monoclinic HfO2 [P21/c], Cu on Hf's site, net spin 1 μB at charge -2 and 0 μB at charge -3 by HISS (remark: such values missed their lab check) => vertical emission energy if radiative (electron capture at charge -2) 0.39 eV, vertical photoionization energy (electron release from charge -3) 2.78 eV